Calculated properties

Within HSE06, CsNi2F6 (I41/amd) (remark: doubtful: the run may have ended in a false, metastable or unconverged electronic or spin state) is found to have a N(E) within ~0.4 eV of E_F of 0.130 states/eV per atom and a max. atomic spin moment m_s of 1.474 Bohr magnetons.
Within PBEsol, Nb4N5 (I4/m) is found to have a N(E) within ~0.4 eV of E_F of 0.238 states/eV per atom.
A neutral Al-on-Cu antisite in Sc3Cu2Al (P4/mmm) (24-atom cell) was studied in r2SCAN-L, where its N(E) within ~0.4 eV of E_F equals 0.699 states/eV per atom.
Pt4PdCu4 (I4/mmm) was studied in SCAN+rVV10, where its N(E) within ~0.4 eV of E_F equals 0.766 states/eV per atom.
Hf2Ti2SSe7 (P3m1) was studied in rVV10 (remark: doubtful: the average over energy may be far from the value at the Fermi level itself, and can even change the other way), where its N(E) within ~0.4 eV of E_F equals 0.289 states/eV per atom.
Within OFR2, KOsOCl4 (P-1, #2) is found to have a N(E) within ~0.4 eV of E_F of 0.523 states/eV per atom, a spin polarization near the Fermi level of -32.47 % and a max. atomic spin moment m_s of 0.593 Bohr magnetons.
Within LDA, the Hf_Sc defect (site 2 of 4) in Sc9ZrIn2 (P4/mmm, #123) (11.1% Hf) is found to have a N(E) within ~0.4 eV of E_F of 1.346 states/eV per atom.
Within rev-vdW-DF2, the La_Y defect in YRu2CP (C2/c, #15) (1 in 6) is found to have a N(E) within ~0.4 eV of E_F of 0.368 states/eV per atom.